{"compound": "B20 RuGe (001)", "space_group": "P2_13", "system": "9.7 Å thick film", "method": "DFT-PBE", "work function [eV]": 4.6}
{"compound": "NiPdCoSi6 (100)", "space_group": "Imm2", "system": "7.7 Å thick film", "method": "DFT-PBEsol", "work function [eV]": 4.9}
{"compound": "HfCoNiSi2", "space_group": "I-4m2", "system": "(100) surface, 7.5 Å film", "method": "DFT (LDA)", "work function [eV]": 4.7}
{"compound": "SnNiCu2 (010)", "space_group": "P2_1/m", "system": "4.3 Å thick film", "method": "DFT-PBEsol", "work function [eV]": 4.6}
{"compound": "CsCl-type FeV (110)", "system": "8.0 Å thick film", "method": "DFT (r2SCAN)", "remark": "doubtful", "work function [eV]": 4.4}
{"compound": "tetragonal tungsten silicide (001)", "system": "11.7 Å thick film", "method": "DFT-PBE", "work function [eV]": 4.5, "measured": "WSi2 (I4/mmm): work function = 4.62 eV"}
{"compound": "TiHfSi2 (010)", "space_group": "P2_1/m", "system": "3.7 Å thick film", "method": "DFT-PBEsol", "work function [eV]": 4.0}
{"compound": "Ag3Ni (110)", "space_group": "P4/mmm", "system": "6.0 Å thick film", "method": "DFT-PBEsol", "work function [eV]": 4.6}
{"compound": "SnZrS4", "space_group": "P2/m", "system": "two-dimensional (2D) nanosheet, 2L", "method": "DFT (LDA)", "remark": "doubtful", "work function [eV]": 6.5}
{"compound": "Zr2SiGe", "space_group": "Pmn21", "system": "(010) surface, 21.0 Å film", "method": "DFT (r2SCAN)", "work function [eV]": 2.6}
{"compound": "hcp copper (11-20)", "system": "6.4 Å thick film", "method": "DFT-PBE", "work function [eV]": 4.4, "measured": "Cu (Fm-3m): work function = 4.4 eV (solid, thermionic emission)"}
{"compound": "CoAl2", "system": "(001) film, about 8 Å thick, with Ti for the outermost Al", "method": "DFT-PBE", "work function [eV]": 3.6}
{"compound": "Hf2N2Se (10-11)", "space_group": "P-3m1", "system": "8.4 Å thick film", "method": "DFT (r2SCAN)", "work function [eV]": 3.2}
{"compound": "Al4CuPt (11-20)", "space_group": "R-3m", "system": "8.2 Å thick film", "method": "DFT (r2SCAN)", "work function [eV]": 4.5}
{"compound": "nickel monohydride (110)", "space_group": "Fm-3m", "system": "6.5 Å thick film", "method": "DFT (r2SCAN)", "work function [eV]": 4.4}
{"compound": "Ni3Ru (100)", "space_group": "Pmmn", "system": "4.1 Å thick film", "method": "DFT-PBE", "work function [eV]": 4.8}